monoclinic (P21/c) ZrO2 with Ce on 6.25% of the cation sites, stress-free, one quasi-random Zr30Ce2O64 cell
functional: r2SCAN+rVV10
effective coordination number around Ce: 6.7
average bond distance of Ce to its bonded neighbors: 2.252 Å
effective coordination number around Zr: 6.7
average bond distance of Zr to its bonded neighbors: 2.145 Å
effective coordination number around O: 3.4
average bond distance of O to its bonded neighbors: 2.151 Å

InGaZnO4 in the amorphous phase, O atom (bonded to 1 In, 1 Ga and 1 Zn; 2.83 Å from the defect) at interstitial H (charge +1; as a hydroxyl; nearest metals Ga at 2.3 Å, Ga at 2.4 Å, Zn at 2.6 Å, Zn at 2.6 Å and Ga at 2.9 Å)
functional: HSE06 on r2SCAN geometries
remark: such values missed their lab check; a learned potential made the glass
nuclear quadrupole coupling constant C_Q of ¹⁷O: 4.19 MHz

the gas-phase reaction Ta(CH2SiMe3)Cl4 → TaCl4 + CH2SiMe3
functional: CCSD(T)//PBE0-D3(BJ)
BDE_298: 250.3 kJ mol⁻¹

a-In-Zn-O (cation ratio In:Zn = 1:1), O atom (bonded to 4 Zn; 3.94 Å from the defect) at an O vacancy (charge 0; the missing O was bonded to 1 In and 3 Zn; nearest metals In at 1.5 Å, Zn at 1.7 Å, Zn at 2.4 Å, Zn at 2.4 Å and In at 3.4 Å)
functional: HSE06 on r2SCAN geometries
remark: such values missed their lab check; a learned potential made the glass
nuclear quadrupole coupling constant C_Q of ¹⁷O: 2.20 MHz

substrate-free Hf0.5Zr0.5O2 film 8 cation layers thick, cut parallel to the (110) plane of the monoclinic P21/c crystal, Hf and Zr ordered in alternating planes, 1 × (O → NH) per face per 38 Å² surface cell
functional: r2SCAN+rVV10
remark: not checked against measurements; sensitive to the arrangement of H
mean bond distance of NH bridging 3 cations on the side with the lower vacuum level: 2.22 Å
average Bader charge of NH bonded to 3 cations on the surface with the lower vacuum level: -1.20 e
mean M–(μ_2-O) bond distance on the face with the lower vacuum energy level: 1.99 Å
⟨q_Bader⟩ of O bound to 2 cations at the lower-E_vac surface: -1.25 e
mean M–(μ_3-O) bond distance on the face with the lower vacuum energy level: 2.10 Å
⟨q_Bader⟩ of O bound to 3 cations at the lower-E_vac surface: -1.32 e

Cu2Al3 (P-3m1), chlorine displaced off-center from the copper lattice site
functional: RPBE + defect scattering theory
remark: not checked against measurements
average residual resistivity per at.% over crystal directions, dilute limit: 24.3 μΩ cm per at.%

H-passivated Si0.5Ge0.5(100)-2×1 surface with one H atom per dimer atom, cell's unreacted Si-H bonds (3, held in place) around the step Si-H* + HfCl4 → Si-HfCl3* + HCl, 1.2 nm² surface cell
functional: PBEsol Born charges
remark: not checked against measurements; one random arrangement of the alloy; the product may have lower forms; rough, from few k-points
post-reaction IR intensity summed over their stretching modes, with the field perpendicular to the surface: 21 km/mol

gaseous GeH(CO), name: carbonylhydridogermanium
functional: ωB97M-V//ωB97X-D3(BJ)
remark: not checked against measurements
adiabatic EA: 1.24 eV